Calculated properties

AlN with an amorphous structure, reaction Al-N + HF → Al-F + H-N of one molecule with one Al-N bond, at one 2.04 Å bond picked for a low transition state, with the attacked Al bonded to 4 N, and the leaving N to 4 Al at angles of 87°, 114° and 116° to the bond, in the product by r2SCAN+rVV10 (remark: a learned potential made the glass; the molecule falls apart with no barrier) => Al···N separation of the attacked centre and the leaving atom 2.88 angstrom, Al–F distance (attacked atom to the molecule's F) 1.77 angstrom, separation between the incoming molecule's F and the transferred H 2.11 angstrom, distance between the leaving N and the transferred H 1.02 angstrom
t-phase Hf0.5Zr0.5O2 (P42/nmc) with 6.25% Zn (cation-site basis) and 3.12% compensating O vacancies (O-site basis), zero stress, one Hf15Zr15Zn2O62 special quasirandom structure (SQS) by r2SCAN+rVV10 (remark: not checked against measurements) => orientationally averaged ε_∞ 4.84
the aqueous cleavage of the Si-N bond of Si(NHSiH3)2(OH)-NHSiH3 (a cluster model of silicon nitride) by H3PO4, 3 further explicit waters, etchant at 1 mol/L, associative path by PBE0-D3(BJ)/SMD//B3LYP-D4 (remark: this method missed its lab check) => reactant-complex free energy at 25 °C, referenced to the free reactants 16.2 kJ mol⁻¹, Gibbs free energy at 25 °C of adduct intermediate Int1 referenced to the infinitely separated reactants 15.0 kJ mol⁻¹, Gibbs free energy of the second transition state (H transfer) relative to the separated reactants at 25 °C 21.8 kJ mol⁻¹, ΔG(separated reactants → adduct Int2) at 25 °C 14.8 kJ mol⁻¹, ΔG(TS3, Si–N cleavage) vs. separated reactants at 25 °C 25.6 kJ mol⁻¹, Gibbs free energy of the product complex relative to the separated reactants at 25 °C -36.6 kJ mol⁻¹
reaction Mo((CH3)3CN)2Cl2(g) + 2/3 NH3(g) → Mo(s) + 2 CH3C(CH2)CH3(g) + H2(g) + 4/3 N2(g) + 2 HCl(g) by rev-vdW-DF2 (remark: this method missed its lab check, putting depositions too far uphill) => ΔE_elec of reaction 3.50 eV, reaction Gibbs energy at 200 °C with all gaseous species at partial pressures of 1 bar -0.33 eV, reaction Gibbs energy at 300 °C with all gaseous species at partial pressures of 1 bar -1.00 eV, reaction Gibbs energy at 400 °C with all gaseous species at partial pressures of 1 bar -1.67 eV
isolated neutral F–Au atom pair, lowest-energy electronic solution found, head-on encounter, energy as E_CM by scalar-relativistic r2SCAN (remark: not checked against measurements) => classical turning point at 1 eV 1.501 angstrom, classical turning point at 3 eV 1.445 angstrom, classical turning point at 10 eV 1.324 angstrom, classical turning point at 30 eV 1.159 angstrom, classical turning point at 100 eV 0.935 angstrom, classical turning point at 300 eV 0.720 angstrom
CHNH2* dissociation to CNH2* + H* at the (10-11) surface of ruthenium by r2SCAN+rVV10//rev-vdW-DF2 (remark: the same calculation in rev-vdW-DF2 missed its lab check) => energy barrier for the surface reaction from the adsorbed initial state 0.34 eV
SiOCH, modeled as methylated amorphous SiO2 with 2.8 Si-CH3 and 1.4 OH per nm², inhibitor layer of tris(dimethylamino)(methyl)silane (bound by SiMe(NMe2)3 + H* → SiC5H15N2* + C2H7N), in-plane cell area 1.45 nm² by HSE06-D3(BJ)//r2SCAN+rVV10 (remark: r2SCAN+rVV10 missed its lab check on layers' densities and losses; another form might fill its gaps; one patch of a glass that a learned potential made; the slab may have a lower form) => full-layer coverage, until sites run out or further molecules gain over 0.5 eV less than the first 0.7 molecules per nm²
TiSi2(001) (C54, bare) vs. SiO2 (amorphous, 4.1 OH/nm²), initial uptake of MoCl5 after the inhibitor butylphosphonic acid (100 Pa; a full layer wherever it stays), precursor partial pressure 10 Pa by transition-state theory on optB88-vdW//r2SCAN+rVV10 (no better than guessing on published processes) (remark: r2SCAN+rVV10 missed its lab check on sticking probabilities; first steps on ideal surfaces, not a film's selectivity; one patch of a glass that a learned potential made; the slab has a lower form; this approach missed its lab check on selectivity; uptake on SiO2 is rough) => base-10 logarithm of the TiSi2(001)-to-SiO2 uptake rate ratio at 250 °C 2.4
amorphous In-Ga oxide (In:Ga = 1:1), In atom (neighbours O at 2.07, 2.15, 2.16 and 2.44 Å; nearest metal Ga at 3.32 Å; 2.15 Å from the defect) with the most spin in its sphere at an O vacancy (charge +1; the missing O was bonded to 2 In and 1 Ga; nearest metals In at 2.1 Å, In at 2.3 Å, Ga at 3.3 Å, In at 3.4 Å and In at 3.6 Å) by r2SCAN (remark: not checked against measurements; a learned potential made the glass; it may ionize in a larger cell; this method's Ga and In couplings were 30 to 70% too small in two measured radicals; the isotropic part lacks core polarization; this form is never the stable one in HSE06) => ¹¹⁵In isotropic hyperfine coupling constant 4641 MHz, principal hyperfine parameter A_ii of ¹¹⁵In (smallest in magnitude) 4577 MHz, principal value of A(¹¹⁵In) with the second-largest magnitude 4579 MHz, principal ¹¹⁵In hyperfine coupling constant of greatest magnitude 4766 MHz
GaEt3 adsorbed on bare W(110), coverage 0.88 per nm², intact by rev-vdW-DF2 (remark: the same calculation in r2SCAN+rVV10 missed its lab check; at best metastable, as a reacted form is lower in r2SCAN+rVV10) => adsorption energy (negative if bound) -2.07 eV
organosilicate glass (SiCOH) with CH3/Si = 1/3 (Si30C10O55H30 model), reaction Si-O + HCl → Si-Cl + H-O of one molecule with one Si-O bond, pre-reaction complex at one representative 1.63 Å Si–O bond, attacked Si coordinated by 3 O and 1 C, leaving O by 2 Si, Si–O–Si angle 144° by r2SCAN+rVV10 (remark: the glass is a bond-switching model) => Si···O separation of the attacked centre and the leaving atom 1.61 angstrom, Si–Cl distance (attacked atom to the molecule's Cl) 3.78 angstrom, separation between the incoming molecule's Cl and the transferred H 1.31 angstrom, distance between the leaving O and the transferred H 3.37 angstrom
B interstitial at the (101) twin boundary of C54-type TiSi2, most stable interstitial site, one solute atom per 0.80 nm², with a the shortest axis and c the longest by r2SCAN (remark: not checked against measurements) => ΔE_seg (bulk interstitial reference in TiSi2, negative = segregation favored) 0.22 eV
F⁻ production by DEA to gas-phase TiHF2 with TiHF as the neutral fragment by ωB97M-V//ωB97X-D3(BJ) (remark: not checked against measurements) => 0 K thermochemical threshold energy 2.99 eV
N on O's site in amorphous In-Ga-Zn oxide (In:Ga:Zn = 5:1:6), at an O site originally bonded to In at 1.99 Å, In at 2.19 Å, In at 2.20 Å, In at 2.24 Å by HSE06 (remark: a learned potential made the glass; not checked against measurements, and a related check on crystals missed; one site in one model) => V_O filling energy per ½N2 (charge 0 vacant, -1 occupied, ε_F at the CBM, negative if energy is released) 0.86 eV, V_O filling energy per ½N2 (charge +2 vacant, -1 occupied, ε_F at the CBM, negative if energy is released) 0.90 eV
gaseous RuHF2, name: difluorohydridoruthenium by ωB97X-D3(BJ) => ω_1 (harmonic, 6 modes in ascending order) 176 cm^-1, ω_2 (harmonic, 6 modes in ascending order) 178 cm^-1, ω_3 (harmonic, 6 modes in ascending order) 623 cm^-1, ω_4 (harmonic, 6 modes in ascending order) 646 cm^-1, ω_5 (harmonic, 6 modes in ascending order) 702 cm^-1, ω_6 (harmonic, 6 modes in ascending order) 2214 cm^-1
unsupported (010) nanosheet comprising 6 cationic layers of m-Hf0.5Zr0.5O2 (P21/c), Hf/Zr alternating plane by plane, after adsorption of 2 H2O per side per 27 Å² cell by r2SCAN+rVV10 (remark: not checked against measurements; sensitive to the arrangement of H; the k-mesh can miss a band edge) => average bulk-based EA of the two surfaces 1.74 eV
an O vacancy with added H near the interface of amorphous HfO2 on amorphous Al2O3, 0.1 Å into the amorphous Al2O3 from interface 1 by HSE06 (remark: one site in one model; the passivant doesn't stay bonded at the defect; its depth differs with its charge) => total spin magnetic moment (q = +3) 0.00 μ_B, shortest bond distance from the H atom, to a neighbouring O, charge state +3 0.975 angstrom, q_IAO(H), charge state +3 0.37 e
gas-phase dissociative ionization e⁻ + SnH(vinyl) → SnH⁺ + C2H3 + 2 e⁻ by ωB97M-V//ωB97X-D3(BJ) (remark: not checked against measurements) => 0 K thermochemical threshold energy 9.99 eV
monoclinic (P21/c) ZrO2 with Ti on 6.25% of the cation sites, clamped to the polar phase's (001) plane at -3% biaxial strain, in its own lowest orientation, one quasi-random Zr30Ti2O64 cell by r2SCAN+rVV10 (remark: not checked against measurements) => relative energy with respect to the ferroelectric Pca2_1 film -32.7 meV per formula unit
amorphous In-Ga-Zn oxide (In:Ga:Zn = 3:1:2), O atom (bonded to 1 In and 2 Zn; to 1 In and 3 Zn without the defect; 1.54 Å from the defect) at an O vacancy holding two H (charge +2; as one H on metal and a hydroxyl; the missing O was bonded to 1 In, 1 Ga and 2 Zn; nearest metals Zn at 1.7 Å, Ga at 2.0 Å, Zn at 2.1 Å, In at 3.0 Å and Ga at 3.4 Å) by r2SCAN (remark: not checked against measurements; a learned potential made the glass; includes a lasting rearrangement of the glass; without the cell's charged background, about 0.2 eV higher per unit of positive charge; with the core hole its sign may differ) => initial-state O 1s core-level binding energy shift relative to the O average in the defect-free film -0.10 eV, initial-state ΔBE(O 1s) vs. the same atom without the defect -0.36 eV
a 5-layer stack of WS2 in AbA BcB CaC AcA CbC stacking, sites lettered from the bottom, anions in capitals by optB86b-vdW (remark: not checked against measurements) => VBM energy with the top-side vacuum level set to zero -5.401 eV, conduction band edge E_c relative to the vacuum level on the upper side -4.306 eV
Pt adsorbed on free-standing monolayer 1T-SnS2 by r2SCAN+rVV10 => stable charge state at midgap Fermi level 0.00 e
gas-phase dissociative electron attachment e⁻ + SeCl(NMe2) → Se(NMe2)⁻ + Cl by CCSD(T)//ωB97X-D3(BJ) (remark: not checked against measurements) => 0 K thermochemical threshold energy 1.06 eV
isolated neutral Li–Au atom pair, lowest-energy electronic solution found, vs. two non-interacting atoms by scalar-relativistic PBE0 (remark: not checked against measurements) => pair interaction energy at an interatomic distance of 0.4 Å 745.8 eV, pair interaction energy at an interatomic distance of 0.45 Å 534.9 eV, pair interaction energy at an interatomic distance of 0.5 Å 391.6 eV, pair interaction energy at an interatomic distance of 0.6 Å 221.7 eV, pair interaction energy at an interatomic distance of 0.7 Å 132.4 eV, pair interaction energy at an interatomic distance of 0.8 Å 81.56 eV
[Hg(H2O)6]²⁺ + C2H3N3 ⇌ [Hg(C2H3N3)(H2O)5]²⁺ + H2O in water, ligand, in any protonation state: 1,2,4-triazole by PBE0-D3(BJ)/SMD//B3LYP-D4 with no outer waters (remark: the same calculation in ωB97M-V/SMD missed its lab check; the method's mean absolute error on like measurements is 8.8 log units) => log K for binding at 25 °C 4.0
hydrogenated amorphous silicon carbon nitride (SiCN:H) with 21 at.% H (model composition Si46N32C26H28), one NH3 molecule, at the bottleneck of one cell, ring of 8 Si, 3 C and 5 N atoms, centered 1.33 Å from the nearest atom of the unperturbed glass, shortest contact H–H 1.70 Å by transition-state theory on r2SCAN+rVV10 (remark: not checked against measurements; the glass is a bond-switching model; bonds of the glass change; for the intact gas, which may also react with the glass; counted from a lower form of the glass; a lower path may be missing; uncertain by an order of magnitude or more; a real film may be far more permeable) => common logarithm of that cell's permeation coefficient in mol/(m s Pa) for a dilute gas at 200 °C -44.3, common logarithm of that cell's permeation coefficient in mol/(m s Pa) for a dilute gas at 400 °C -35.7
Al3Zr (#139), antisite disorder, D0_23 structure, long-range order parameter S = 0.00 (1 = ordered, 0 = random) by LDA on PBEsol geometries (remark: the lattice partly rebuilt itself on relaxing; a cell changed shape, which a film might not allow) => DOS at E_F 0.52 states/(eV atom), excess energy per atom over the defect-free crystal 0.299 eV/atom
reaction Co(tmeda)Cl2* → Co(CH3N(CH2)CH2CH2N(CH3)CH3)Cl2* + H* on Al/Co-terminated CoAl(110), tmeda: tetramethylethylenediamine by rev-vdW-DF2 => TS C···H distance (bond cleavage) 1.49 angstrom, rigid-slab imaginary frequency at the first-order saddle point, given as a positive number 954 cm^-1, net QTAIM charge on the adsorbate in the transition state -0.68 e, ZPE correction to the forward barrier -0.12 eV
amorphous phase of InGaZnO4 (3 K/ps quench), O atom (bonded to 2 In, 1 Ga and 1 Zn; to 2 In and 2 Zn without the defect; 3.36 Å from the defect) at an O vacancy holding two H (charge +2; as one H on metal and a hydroxyl; the missing O was bonded to 1 In, 1 Ga and 2 Zn; nearest metals Ga at 1.9 Å, Zn at 2.1 Å, Zn at 2.5 Å, In at 2.6 Å and Ga at 3.5 Å) by r2SCAN (remark: such values missed their lab check; a learned potential made the glass; includes a lasting rearrangement of the glass) => ¹⁷O NMR quadrupolar coupling parameter C_Q -2.14 MHz, electric field gradient asymmetry parameter 0.46
amorphous HfO2 with 6.7 OH per 100 Å² of surface, bis(cyclopentadienyl)ruthenium adsorbed, 1.19 nm² supercell, gas pressure 10 Pa by transition-state theory on optB88-vdW//r2SCAN+rVV10 (remark: not checked against measurements; one patch of a glass that a learned potential made) => log10 of the fractional coverage of physisorbed or chemisorbed intact molecules in equilibrium with the gas at 250 °C, not counting reactions -2.3
3C-SiC (#216), Te substitutional on C (Te(C)) by r2SCAN with HSE06 band edges (remark: an unsure finite-size correction) => ZPL for capture of a valence-band hole (initial charge state +1) 1.94 eV, structural relaxation energy after a defect of charge +1 captures a hole 0.15 eV, average vibrational quantum for hole capture by a center of charge +1 79 meV, lower-bound Huang-Rhys factor for capture of a hole by the defect with charge +1 1.8, classical hole capture barrier from the configuration coordinate diagram (initial charge +1) 5.48 eV, emission bandwidth at 300 K for hole capture by a center of charge +1 0.27 eV
single Na atom on unsupported 1H-phase WS2 monolayer with one W atom removed, as adsorbed by r2SCAN+rVV10 => Bader charge of Na 0.90 e, Hirshfeld moment on Na 0.00 μ_B, total magnetisation 1 μ_B, nearest-neighbour Na–S distance 2.69 angstrom